Calculated properties

the Sc$_{2}$Pd (111) surface in Fd$\bar{3}$m was studied in PET-MAD, on structures that it relaxed and DFT didn't (remark: on the Sc side of (111), C next to Pd and Sc, O to Sc), where its barrier to splitting adsorbed CO by a learned potential, which relaxed the structures equals 0.04 eV and its energy of CO's fragments side by side by a learned potential, which relaxed the structures equals -5.08 eV.
Ag2MgSiSe4 in Pc was studied in r²SCAN, where its formation energy equals -0.6 eV/atom.
the ScCu$_{4}$Sn (111) surface in F$\bar{4}$3m was studied in r²SCAN, where its adsorption energy of F by r2SCAN equals -1.328 eV.
Within r²SCAN, Ca$_{47}$VSn$_{16}$O$_{16}$ in I4/mmm (remark: the magnetic order is undecided) is found to have a largest atomic moment of 2.36 μB, a magnetisation of 0.00 T and a lead of parallel spins over the best other order of -1 meV per magnetic atom.